Within DFT (r2SCAN), a neutral H interstitial in CaAg2IrF8 (P2/m) (36-atom cell) is found to have a largest shift of a host atom of 1.649 Å.

Within hybrid DFT (HSE06), neutral interstitial S (S_i) in MgZn5S5Se (Cm, no. 8) (supercell of 36 atoms) is found to have a largest shift of a host atom of 1.131 Å.

A neutral H interstitial in ScGaO3 (P63/mmc) (30-atom cell) was studied in DFT (PBEsol), where its largest shift of a host atom equals 0.498 Å.

Neutral interstitial P (P_i) in Ca4GaP (P4/mmm, no. 123) (supercell of 24 atoms) was studied in DFT (r2SCAN), where its largest shift of a host atom equals 0.209 Å.